harmonic transition-state theory on optB88-vdW//rev-vdW-DF2 run on the reaction MoO2Br2* + Si* → MoO2Br* + SiBr* on Si-terminated hexagonal MoSi2(10-11) (remark: the same calculation in rev-vdW-DF2 missed its lab check on barriers) finished: log10(k_f/s⁻¹) at 200 °C, per site at unit coverages = 3.8, log10(k_f/s⁻¹) at 300 °C, per site at unit coverages = 5.3, log10(k_f/s⁻¹) at 400 °C, per site at unit coverages = 6.4, log10 of the site-normalized backward rate constant in s⁻¹ at unit coverages, 300 °C = 2.5
harmonic transition-state theory on rev-vdW-DF2 run on surface reaction between RuCl4* and SiH3* giving RuCl3* and SiH3Cl* on ruthenium (0001) (remark: this method missed its lab check on barriers; only an estimate, as no saddle converged; a reactant or product has no intact minimum; further bonds break past the saddle) finished: log10(k_f/s⁻¹) at 200 °C, per site at unit coverages = -1.8, log10(k_f/s⁻¹) at 300 °C, per site at unit coverages = 0.8, log10(k_f/s⁻¹) at 400 °C, per site at unit coverages = 2.7
harmonic transition-state theory on RPBE//rev-vdW-DF2 run on reaction Ti(N(CH3)2)2Cl2* → Ti(N(CH3)2)2Cl* + Cl* on Si-terminated C54-TiSi2(111) (remark: the reactant is unbound in this method, so this means little) finished: 200 °C forward rate constant, log10(k/s⁻¹) = 3.5, 300 °C forward rate constant, log10(k/s⁻¹) = 5.1, 400 °C forward rate constant, log10(k/s⁻¹) = 6.3
harmonic transition-state theory on optB88-vdW//rev-vdW-DF2 run on the reaction MoCl3* → MoCl2* + Cl* on Si-terminated Mo5Si3(110) (remark: the same calculation in rev-vdW-DF2 missed its lab check on barriers) finished: 200 °C forward rate constant, log10(k/s⁻¹) = 5.3, 300 °C forward rate constant, log10(k/s⁻¹) = 6.5, 400 °C forward rate constant, log10(k/s⁻¹) = 7.4, log10 of the site-normalized backward rate constant in s⁻¹ at unit coverages, 300 °C = 5.2
harmonic transition-state theory on optB88-vdW//rev-vdW-DF2 run on loss of one H atom from adsorbed HCHO to the surface, forming HCO* and H*, on Al-terminated Al3Ti(110) (remark: the same calculation in rev-vdW-DF2 missed its lab check on barriers) finished: 200 °C forward rate constant, log10(k/s⁻¹) = 5.1, 300 °C forward rate constant, log10(k/s⁻¹) = 6.5, 400 °C forward rate constant, log10(k/s⁻¹) = 7.6, log10 of the site-normalized backward rate constant in s⁻¹ at unit coverages, 300 °C = 9.8, common logarithm of the reaction probability per molecule striking the surface from the gas at 300 °C = 0.0
harmonic transition-state theory on r²SCAN+rVV10//rev-vdW-DF2 run on the reaction acac* → CH3C(O)CHC(CH2)O* + H* on Cu(111), acac: acetylacetonate (remark: the same calculation in rev-vdW-DF2 missed its lab check on barriers) finished: 200 °C forward rate constant, log10(k/s⁻¹) = 2.4, 300 °C forward rate constant, log10(k/s⁻¹) = 4.0, 400 °C forward rate constant, log10(k/s⁻¹) = 5.2, log10 of the site-normalized backward rate constant in s⁻¹ at unit coverages, 300 °C = 6.0
harmonic transition-state theory on optB88-vdW//rev-vdW-DF2 run on the reaction CCCC* → 2 C2* on Si-terminated IrSi(011) (axes b < a < c) (remark: the same calculation in rev-vdW-DF2 missed its lab check on barriers) finished: 200 °C forward rate constant, log10(k/s⁻¹) = -4.2, 300 °C forward rate constant, log10(k/s⁻¹) = -1.3, 400 °C forward rate constant, log10(k/s⁻¹) = 0.7, log10 of the site-normalized backward rate constant in s⁻¹ at unit coverages, 300 °C = 3.0
harmonic transition-state theory on optB88-vdW//rev-vdW-DF2 run on the reaction Al(N(CH3)2)(Me-amd)* → Al(Me-amd)* + N(CH3)2* on Al/Ni-terminated NiAl(110), Me-amd: N,N'-dimethylacetamidinate (remark: the same calculation in rev-vdW-DF2 missed its lab check on barriers) finished: 200 °C forward rate constant, log10(k/s⁻¹) = 2.2, 300 °C forward rate constant, log10(k/s⁻¹) = 4.2, 400 °C forward rate constant, log10(k/s⁻¹) = 5.6, log10 of the site-normalized backward rate constant in s⁻¹ at unit coverages, 300 °C = 11.4